Simulation summary

When an O atom (in C5HF6O2; bonded to C; accepting an H bond from O) of reacted hexafluoroacetylacetone (enol) (split into C5HF6O2 (on Ga and O) and H (on O)) on bare β-Ga$_2$O$_3$ (010) surface (coverage 0.73 per nm²) is calculated with r2SCAN ΔSCF on r2SCAN+rVV10 geometries (remark: not checked against measurements; the surface is metastable, as it has a lower form; other products may be lower), the core-level O 1s binding-energy shift (relative to O bonded to C in gaseous Hhfac) is -1.30 eV, the initial-state part of the O 1s shift (relative to O bonded to C in gaseous Hhfac) is -0.16 eV and the final-state (screening) part of the O 1s shift (relative to O bonded to C in gaseous Hhfac) is -1.14 eV.

We ran r2SCAN ΔSCF on a random atom in InGaZnO$_4$ in the amorphous phase (defect-free) (remark: not checked against measurements; a learned potential made the glass) and found that its site-averaged O 1s CLS (64 sites, site BE minus mean O BE in the defect-free film) is 0.02 eV, its O 1s binding energy minus its mean over O atoms in the defect-free film, lowest of 64 sites is -0.95 eV, its E$_b$(O 1s, highest of 64 sites) − E$_b$(O 1s, defect-free film mean) is 1.08 eV, its 1-standard-deviation spread of the O 1s XPS chemical shift over 64 sites is 0.45 eV, its relative O 1s binding energy (O mean in the defect-free film set to zero), mean across the 5 sites with 2 Ga + 1 Zn coordination is 0.38 eV and its ΔE$_B$(O 1s) relative to the O average in the defect-free film (mean of the 6 sites coordinated to 2 In, 1 Ga and 1 Zn) is -0.03 eV.

When an O–Si defect pair ($\mathrm{O_{N}}$–$\mathrm{Si_{Al}}$) in aluminum nitride (charge 0, atom: O with 3 Al at 1.77 to 1.81 Å, part of the defect) is calculated with r2SCAN ΔSCF (remark: such values missed their lab check), the O 1s binding energy minus that of oxygen substituting for nitrogen in charge state +1 is -2.76 eV, the initial-state O 1s binding-energy shift with respect to the O_N defect with charge +1 is -2.89 eV and the final-state relaxation contribution to the O 1s BE shift (reference: O on the N sublattice at charge +1) is 0.13 eV.

We ran PBEsol ΔSCF on r2SCAN geometries on a P–H defect pair ($\mathrm{P_{Si}}$–$\mathrm{H_{i}}$) in alpha-quartz silicon dioxide (charge 0, atom: O with 1 Si at 1.61 Å and 1 P at 1.67 Å, 1.7 Å from the defect) (remark: such values missed their lab check) and found that its change in oxygen 1s binding energy from its perfect-crystal value is -0.51 eV.

When an O atom (bonded to 4 Hf at 2.05 to 2.82 Å; 6.6 Å into the amorphous HfO2 from the interface) in a stack of a-HfO$_2$ on monolayer WSe$_2$ is calculated with r2SCAN ΔSCF on HSE06+D3(BJ) geometries (remark: atoms' shifts narrowly missed their lab check; one small model of the interface), the O 1s binding energy shift relative to the average inside the amorphous HfO$_2$ is 0.06 eV.

When an O atom (bonded to 3 Hf at 2.02 to 2.09 Å; 2.5 Å from the defect's centre; 4.3 Å into the monoclinic HfO2(010) from the electrode's outer plane) at interstitial O (2.1 Å into the monoclinic HfO2(010) from the electrode's outer plane) in a stack of TiN(001)/m-HfO$_2$(010)/TiN(001) stack is calculated with PBEsol ΔSCF on r2SCAN geometries (remark: atoms' shifts narrowly missed their lab check; one small model of the interface; the stack has a lower, rebuilt form; includes a wider rearrangement of the stack; atoms move off their sites), the ΔBE (O 1s, same atom, with defect minus without) is -0.80 eV, the initial-state part of the defect-induced O 1s BE shift (same atom, with vs. without the defect) is -1.12 eV and the final-state (screening) contribution to the O 1s binding energy shift relative to the same atom in the defect-free structure is 0.32 eV.

We ran r2SCAN ΔSCF on a vacancy of O in bixbyite In2O3 in Ia-3 (charge +2, atom: O with 4 In at 2.13 to 2.33 Å, 2.6 Å from the defect) (remark: such values missed their lab check) and found that its change in oxygen 1s binding energy from its perfect-crystal value is 1.13 eV, its initial-state O 1s binding-energy shift with respect to the pristine crystal is 1.29 eV and its final-state relaxation contribution to the O 1s BE shift from the perfect-lattice value is -0.16 eV.

When a Ga–Ta defect pair ($\mathrm{Ga_{Sn}}$–$\mathrm{Ta_{Sn}}$) in rutile stannic oxide in P4$_2$/mnm (charge 0, atom: O with 1 Ta at 1.93 Å, 1 Sn at 2.08 Å and 1 Ga at 2.16 Å, 1.9 Å from the defect) is calculated with PBEsol ΔSCF on r2SCAN geometries (remark: such values missed their lab check), the change in oxygen 1s binding energy from its perfect-crystal value is -0.02 eV.

When a Ge–H defect pair ($\mathrm{Ge_{Al}}$–$\mathrm{H_{i}}$) in alpha-aluminium oxide in R$\bar{3}$c (charge -2, atom: O with 3 Al at 1.80 to 1.91 Å and 1 Ge at 2.04 Å, 2.0 Å from the defect) is calculated with PBEsol ΔSCF on r2SCAN geometries (remark: such values missed their lab check), the change in oxygen 1s binding energy from its perfect-crystal value is -1.55 eV.

When an O atom (neighbours In at 2.09 Å (which has 5 O), In at 2.17 Å (6 O), In at 2.28 Å (6 O), In at 2.42 Å (6 O)) in amorphous InGaZnO_x (In/Ga/Zn molar ratio 3/2/1) (defect-free, quenched sample 1) is calculated with HSE06 ΔSCF on r2SCAN geometries (remark: not checked against measurements; a learned potential made the glass), the O 1s core-level binding energy shift relative to the O average in the defect-free film is -0.57 eV.

When an O atom (neighbours Ga at 1.85 Å (which has 4 O), In at 2.11 Å (5 O), In at 2.13 Å (6 O)) in amorphous InGaZnO_x (In/Ga/Zn molar ratio 3/1/2) (defect-free, quenched sample 4) is calculated with HSE06 ΔSCF on r2SCAN geometries (remark: not checked against measurements; a learned potential made the glass), the O 1s core-level binding energy shift relative to the O average in the defect-free film is -0.18 eV.

We ran PBEsol ΔSCF on r2SCAN geometries on a H–H defect pair ($\mathrm{H_{i}}$–$\mathrm{H_{i}}$) in cubic yttrium(III) oxide (charge 0, atom: O with 1 H at 0.99 Å, 4 Y at 2.36 to 2.64 Å and 1 O at 2.79 Å, 1.0 Å from the defect) (remark: such values missed their lab check) and found that its change in oxygen 1s binding energy from its perfect-crystal value is 2.24 eV.

When interstitial O ($\mathrm{O_{i}}$) in indium(III) phosphide (charge 0, atom: O with 1 P at 1.58 Å and 1 In at 2.09 Å, part of the defect) is calculated with r2SCAN ΔSCF (remark: such values missed their lab check; one k-point can split like atoms by about 0.3 eV), the O 1s binding energy minus that of oxygen substituting for phosphorus in charge state +1 is -0.47 eV, the initial-state O 1s binding-energy shift with respect to the O_P defect with charge +1 is -1.58 eV and the final-state relaxation contribution to the O 1s BE shift (reference: O on the P sublattice at charge +1) is 1.11 eV.

When an O atom (bonded to C, and to Al and Ru of the surface) of intact adsorbed hexafluoroacetylacetone (enol) on clean (110)-oriented RuAl surface (coverage 1.00 per nm²) is calculated with RPBE ΔSCF on r2SCAN+rVV10 geometries (remark: not checked against measurements), the core-level O 1s binding-energy shift (relative to O bonded to C in gaseous Hhfac, after adding the adsorbate-free surface's work function) is -2.61 eV.

We ran HSE06 ΔSCF on r2SCAN geometries on an O atom (neighbours Ga at 1.82 Å (which has 4 O), In at 2.13 Å (6 O), In at 2.31 Å (5 O); 2.36 Å from the defect) at an O vacancy (charge 0; the missing O was bonded to 2 Ga and 1 Zn; nearest metals Ga at 1.4 Å, Ga at 1.5 Å, Zn at 2.1 Å, Ga at 2.8 Å and Ga at 3.7 Å) in amorphous InGaZnO_x (In/Ga/Zn molar ratio 2/1/1) (remark: not checked against measurements; a learned potential made the glass) and found that its O 1s core-level binding energy shift relative to the O average in the defect-free film is 0.10 eV.